Calculated properties

[WC] BaLa₂SnO₆ [R3̄]: hole mass (harmonic mean over directions) = 1.159 m_e, shear modulus (Hill average) = 39.66 GPa, Young's modulus (Hill average) = 103.7 GPa, elastic constant C11 = 196.5 GPa, elastic constant C12 = 95.88 GPa
[PBEsol+D3(BJ)] Cu₂CdSiSe₄ [I4̄2m] (remark: doubtful: the gap is so narrow that the bands may be inverted): hole mass (harmonic mean over directions) = 0.159 m_e
[HSEsol] beta-oxygen [R3̄m], (0001)-plane biaxial strain: +2% (remark: doubtful): hole mass (harmonic mean over directions) = 5.104 m_e
[mBJ] Li₂FeO₄ [Cmcm] (remark: not the ground state): hole mass (harmonic mean over directions) = 1.899 m_e, largest spin moment on one atom = 0.893 μB
[r2SCAN+D3(BJ)] yttrium oxyiodide [R3̄m]: hole mass (harmonic mean over directions) = 0.711 m_e, shear modulus (Hill average) = 20.85 GPa, Young's modulus (Hill average) = 52.96 GPa, elastic constant C11 = 115.2 GPa, elastic constant C12 = 36.26 GPa
[optB88-vdW] Ca3PClBr2 [P4/mmm]: hole mass (harmonic mean over directions) = 0.403 m_e
[DFT (r2SCAN)] gallium oxide [C2/m]: hole mass (harmonic mean over directions) = 2.858 m_e
[r2SCAN+D4] Na2UO4 [Pbam], +1.5% shear strain between [010] and [100]: hole mass (harmonic mean over directions) = 3.319 m_e
[DFT-PBEsol] ordered Ag₂CdSn₀.₅Ge₀.₅S₄ [Pm], under an applied pressure of 4.5 GPa: hole mass (harmonic mean over directions) = 0.277 m_e
[DFT (r2SCAN)] Y₃CuO₆ [P1̄] (remark: doubtful): hole mass (harmonic mean over directions) = 1.409 m_e
[DFT-PBEsol] Hf₄IrRh₃As₄ [P4̄3m] (remark: doubtful: the gap is so narrow that the bands may be inverted): hole mass (harmonic mean over directions) = 0.197 m_e
[rVV10] C₄H₆ [C2/m], (001)-plane biaxial strain: -2.25% (remark: doubtful): hole mass (harmonic mean over directions) = 1.215 m_e
[revTPSS] Ac₂HfN₂O₂ [I4/mmm] (remark: doubtful): hole mass (harmonic mean over directions) = 0.353 m_e
[TASK] SnB₂O₃F₂ [P31m] (remark: doubtful): hole mass (harmonic mean over directions) = 1.638 m_e
[DFT-PBEsol] MnTiBr6 [R-3] (remark: doubtful): hole mass (harmonic mean over directions) = 0.572 m_e
[DFT (r2SCAN)] TiSi₃O₈ [P2/m]: hole mass (harmonic mean over directions) = 1.554 m_e
[DFT (r2SCAN)] LaAuS₂ [Pc]: hole mass (harmonic mean over directions) = 0.918 m_e
[rev-vdW-DF2] B₃N₂P [Fmm2] (remark: doubtful: the gap is so narrow that the bands may be inverted): hole mass (harmonic mean over directions) = 0.458 m_e
[DFT-PBEsol] tin selenide [I4/m], (001)-plane biaxial strain: +0.8%: hole mass (harmonic mean over directions) = 0.344 m_e, energy relative to the unstrained cell = 0.315 meV/atom, mean in-plane stress, positive in tension = 0.223 GPa; vs experiment: unstrained SnSe (orthorhombic, distorted NaCl, Pnma): hole mass 0.15 m_e
[AM05] HfSn₅N₈ [R3̄m] (remark: doubtful): hole mass (harmonic mean over directions) = 1.204 m_e
[HLE16] Na₂LiWO₃F₃ [R3] (remark: doubtful): hole mass (harmonic mean over directions) = 7.677 m_e
[DFT-PBEsol] Ag₂InAsTe₄ [I4̄]: hole mass (harmonic mean over directions) = 0.649 m_e
[SCAN] ordered Cs₀.₅Na₀.₅MgSb₀.₇₅As₀.₂₅ [I4mm]: hole mass (harmonic mean over directions) = 0.532 m_e
[DFT-PBEsol] CuAgSbO₃ [Pc], under an applied pressure of 5 GPa (remark: doubtful): hole mass (harmonic mean over directions) = 2.631 m_e
[HLE16] lithium niobate-type magnesium titanate, (0001)-plane biaxial strain: +1%: hole mass (harmonic mean over directions) = 2.870 m_e
[hybrid DFT (HSE06)] ZnGa₂SnO₆ [R3] (remark: doubtful): hole mass (harmonic mean over directions) = 2.276 m_e
[DFT (r2SCAN)] Be2Cd2Se3Te [C2]: hole mass (harmonic mean over directions) = 0.307 m_e, shear modulus (Hill average) = 28.06 GPa, Young's modulus (Hill average) = 72.82 GPa, Poisson's ratio (Hill average) = 0.298, longitudinal speed of sound in a polycrystal = 4.274 km/s
[hybrid DFT (HSE06)] Ba2AuO2Br [R-3m] (remark: doubtful): hole mass (harmonic mean over directions) = 4.191 m_e
[PBEsol+D3] C₆H₆BrN [P2₁/m] (remark: doubtful): hole mass (harmonic mean over directions) = 5.138 m_e
[DFT (r2SCAN)] Ba₅N₂SeS [Cm], lattice parameters set to Sr₅N₂SeS values: hole mass (harmonic mean over directions) = 1.470 m_e
[TASK] Bi₂OS₂ [P4/nmm]: hole mass (harmonic mean over directions) = 0.204 m_e
[LDA (VWN)] SrBa₂Te₃ [P3̄m1], lattice parameters set to SrPb₂Te₃ values: hole mass (harmonic mean over directions) = 0.319 m_e